With PET-OMAD-S (machine-learned potential), we obtain for the neutral point defect V_In (site 3 of 3) in In5Sn3 intermetallic (P4/mmm) (in the tin-rich limit, using a cell of 32 atoms) (remark: doubtful: it relaxed to a cell whose proportions differ from the given one's by over 8%) a defect formation energy of 0.38 eV.

With r²SCAN, we obtain for the neutral point defect V_Al (next to 11 Al and 1 Ni) in NiAl8 intermetallic (I4/mmm) (in the nickel-rich limit, using a cell of 27 atoms) (remark: doubtful) a defect formation energy of 0.79 eV.

Calculations on a neutral Sn vacancy (10-fold site) in Y3NiSn5 (P31m) (27-atom cell, from the pure elements) with r2SCAN+rVV10 (remark: doubtful: the cells may differ in a second way, such as a distortion that only some of them made, so their differences needn't come from the stated change) yield a defect formation energy of 0.62 eV.

Calculations on the neutral point defect V_S (site 4 of 6) in Hf3Zr2S6Te4 (P1) (30-atom supercell, referenced to the pure elements) with PET-OMat-S (machine-learned potential) (remark: doubtful: it includes the strain energy of another functional's geometry) yield a defect formation energy of 3.03 eV.

With r²SCAN, we obtain for the neutral point defect V_Au (site 1 of 7) in Pd3Au13 intermetallic (Amm2) (in the palladium-rich limit, using a cell of 32 atoms) a defect formation energy of 0.60 eV.

Calculations on the neutral point defect V_Ba (site 1 of 2) in potassium barium thallium iodide (KBa2TlI6) (R3) (30-atom supercell, referenced to the pure elements) with BEEF-vdW (remark: doubtful: it includes the strain energy of another functional's geometry) yield a defect formation energy of 6.99 eV.

Calculations on the neutral point defect In_Mg in Mg2InGa intermetallic (P4/mmm) (32-atom supercell, referenced to the pure elements) with HSE06 (remark: doubtful: it includes the strain energy of another functional's geometry) yield a defect formation energy of 0.32 eV.

With HSE06, we obtain for the neutral point defect V_Zr in ZrCuSn intermetallic (P63mc) (36-atom supercell, referenced to the pure elements) (remark: doubtful: it includes the strain energy of another functional's geometry) a defect formation energy of 1.71 eV.

Calculations on the neutral point defect Zr_Si in zirconium manganese aluminum silicide (Zr3MnAl3Si2) (P-62m) (27-atom supercell, referenced to the pure elements) with r²SCAN yield a defect formation energy of 4.40 eV.

With LDA, we obtain for the neutral point defect Sb_P (site 2 of 3) in In7P3As3Sb (Imm2) (28-atom supercell, referenced to the pure elements) (remark: doubtful: it includes the strain energy of another functional's geometry) a defect formation energy of 0.16 eV.

With LDA, we obtain for the neutral point defect V_Sc in yttrium scandium oxide (Y4Sc2O9) (C2/m) (30-atom supercell, referenced to the pure elements) (remark: doubtful: it includes the strain energy of another functional's geometry) a defect formation energy of 11.09 eV.

With MACE-MPA-0 (machine-learned potential), we obtain for the neutral point defect V_Sr in SrMgRh4 intermetallic (F-43m) (24-atom supercell, referenced to the pure elements) a defect formation energy of 2.75 eV.

With PBEsol, we obtain for the neutral point defect Cu_i in uraninite (urania) (in the oxygen-rich limit, using a cell of 24 atoms) a defect formation energy of 3.98 eV.

With r²SCAN, we obtain for the neutral point defect Ge_Sn (site 3 of 6) in Sn6Ge7Si3 (Pm) (32-atom supercell, referenced to the pure elements) a defect formation energy of -0.31 eV.

Calculations on a neutral Rh vacancy (8-fold site) in MnRh3Zn4 (P4/mmm) (32-atom cell, from the pure elements) with PBEsol yield a defect formation energy of 0.95 eV.

With BEEF-vdW, we obtain for the neutral point defect Ru_Ge (8-fold site) in ruthenium platinum nickel germanide (Ru3PtNi3Ge4) (P3m1) (33-atom supercell, referenced to the pure elements) (remark: doubtful: it includes the strain energy of another functional's geometry) a defect formation energy of 1.74 eV.